Calculated properties

alpha-quartz SiO2 (P3221), Hf on Si's site next to interstitial O, charge +2, spin 1, about C1 symmetry, nucleus: O with 1 O at 1.22 Å, part of the defect and with the most spin by r2SCAN on HSE06 geometries → eQV_zz/h at the ¹⁷O nucleus -8.72 MHz, net spin within the atom's Voronoi cell 1.132 electrons
monoclinic HfO2 (P21/c), C on O's site next to Mg on Hf's site, charge +1, spin 1/2, on the O site with 3 Hf at a mean 2.08 Å, about C1 symmetry, nucleus: O with 1 C at 1.41 Å, 2 Hf at 2.22 to 2.42 Å and 1 Mg at 2.34 Å, 1.41 Å from the atom with the most spin by r2SCAN on HSE06 geometries → eQV_zz/h at the ¹⁷O nucleus -7.77 MHz, net spin within the atom's Voronoi cell 0.114 electrons
bixbyite yttria, Al_Y–O_i complex, charge +1, spin 1/2, on the Y site with 6 O at a mean 2.28 Å, about C1 symmetry, nucleus: O with 1 Al at 1.94 Å and 3 Y at 2.33 to 2.51 Å, 3.04 Å from the atom with the most spin by r2SCAN on HSE06 geometries (remark: this charge is never the stable one) → eQV_zz/h at the ¹⁷O nucleus -1.94 MHz, net spin within the atom's Voronoi cell 0.022 electrons
α-quartz GeO2 (P3121), Hf on Ge's site next to interstitial H, charge 0, spin 1/2, about C1 symmetry, nucleus: O with 1 H at 0.98 Å, 1 Hf at 2.02 Å and 1 Ge at 2.18 Å, 2.18 Å from the atom with the most spin by r2SCAN on HSE06 geometries (remark: this charge is never the stable one) → eQV_zz/h at the ¹⁷O nucleus -5.75 MHz, net spin within the atom's Voronoi cell 0.154 electrons
beta-gallium(III) oxide (C2/m, no. 12), Ca_Ga–Zr_Ga complex, charge +1, spin 1/2, on the Ga site with 6 O at a mean 2.00 Å and the Ga site with 6 O at a mean 2.00 Å, about C1 symmetry, nucleus: O with 3 Ga at 1.84 to 1.97 Å, 2.77 Å from the atom with the most spin by r2SCAN on HSE06 geometries → eQV_zz/h at the ¹⁷O nucleus 3.37 MHz, net spin within the atom's Voronoi cell 0.105 electrons
monoclinic zirconium dioxide, Si_Zr–Va_O complex, charge -1, spin 1/2, on the O site with 3 Zr at a mean 2.09 Å, about C1 symmetry, nucleus: O with 3 Zr at 2.06 to 2.12 Å, 2.89 Å from the atom with the most spin by r2SCAN on HSE06 geometries → eQV_zz/h at the ¹⁷O nucleus 0.95 MHz, net spin within the atom's Voronoi cell 0.039 electrons
α-aluminum oxide, C_Al–Ca_Al complex, charge -3, spin 1/2, about C1 symmetry, nucleus: O with 3 Al at 1.75 to 1.83 Å, 2.4 Å from the atom with the most spin by r2SCAN on HSE06 geometries → eQV_zz/h at the ¹⁷O nucleus 3.35 MHz, net spin within the atom's Voronoi cell 0.064 electrons
antiferrodistortive STO, Mg_Ti–Va_O complex, charge +1, spin 1/2, on the O site with 4 Sr and 2 Ti at a mean 2.49 Å, about C1 symmetry, nucleus: O with 2 Ti at 1.95 to 2.23 Å and 3 Sr at 2.63 to 2.89 Å, with the most spin, mean of 2 alike by r2SCAN on HSE06 geometries (remark: this charge is never the stable one; some of the distortion may be the host's own) → eQV_zz/h at the ¹⁷O nucleus -6.13 MHz, net spin within the atom's Voronoi cell 0.423 electrons
zircon-type ZrSiO4, Y_Zr center, charge +1, spin 1, about C1 symmetry, nucleus: O with 1 Si at 1.67 Å, 1 Zr at 2.20 Å and 1 Y at 2.61 Å, with the most spin by r2SCAN on HSE06 geometries → eQV_zz/h at the ¹⁷O nucleus -6.64 MHz, net spin within the atom's Voronoi cell 0.438 electrons
c-indium(III) oxide, C_O center, charge +3, spin 1/2, about C1 symmetry, nucleus: O with 4 In at 2.16 to 2.24 Å, 3.35 Å from the atom with the most spin by r2SCAN on HSE06 geometries (remark: this charge is never the stable one) → eQV_zz/h at the ¹⁷O nucleus 1.51 MHz, net spin within the atom's Voronoi cell 0.059 electrons
HfSiO4 (I41/amd), P on Si's site next to Ti on Hf's site, charge -3, spin 1, about C1 symmetry, nucleus: O with 1 Si at 1.61 Å, 1 Hf at 2.06 Å and 1 Ti at 2.24 Å, 2.24 Å from the atom with the most spin by r2SCAN on HSE06 geometries → eQV_zz/h at the ¹⁷O nucleus -3.25 MHz, net spin within the atom's Voronoi cell 0.022 electrons
HZO (Pc, no. 7), La_Zr–Ti_Hf complex, polar orthorhombic phase, Hf and Zr in alternate (001) planes, charge 0, spin 1/2, about C1 symmetry, nucleus: O with 2 Zr at 2.05 to 2.18 Å and 1 Hf at 2.11 Å, 2.62 Å from the atom with the most spin by PBEsol on HSE06 geometries (remark: a lower, rearranged state exists; the sign means little, as η is near 1) → eQV_zz/h at the ¹⁷O nucleus 0.46 MHz
rock-salt magnesium oxide, Li_Mg–N_O complex, charge 0, spin 1, about C2v symmetry, nucleus: O with 6 Mg at 2.09 to 2.13 Å, 2.96 Å from the atom with the most spin, mean of 4 alike by HSE06 (remark: the sign means little, as η is near 1) → eQV_zz/h at the ¹⁷O nucleus -0.52 MHz, EFG asymmetry parameter η 1
wurtzite ZnO (P63mc), Cu on Zn's site next to In on Zn's site, charge +1, spin 1/2, about C1 symmetry, nucleus: O with 1 Cu at 1.91 Å and 3 Zn at 1.96 to 1.99 Å, 1.91 Å from the atom with the most spin by r2SCAN on HSE06 geometries → eQV_zz/h at the ¹⁷O nucleus -1.26 MHz, net spin within the atom's Voronoi cell 0.072 electrons
4H-silicon carbide, Mg_Si–O_i complex, 4H polytype, charge +1, spin 1/2, on the quasi-cubic site of Si, about C1 symmetry, nucleus: O with 1 C at 1.31 Å, 1 Si at 1.70 Å and 1 Mg at 1.99 Å, part of the defect, 2.96 Å from the atom with the most spin by PBEsol on HSE06 geometries → eQV_zz/h at the ¹⁷O nucleus 8.72 MHz, net spin within the atom's Voronoi cell 0.002 electrons
rutile titanium dioxide (P42/mnm, no. 136), Ni_Ti center, charge +2, spin 1, about Cs symmetry, nucleus: O with 3 Ti at 1.88 to 2.13 Å, 2.74 Å from the atom with the most spin by r2SCAN on HSE06 geometries (remark: a lower, rearranged state exists; the ground state is unsure) → eQV_zz/h at the ¹⁷O nucleus -1.60 MHz, net spin within the atom's Voronoi cell 0.065 electrons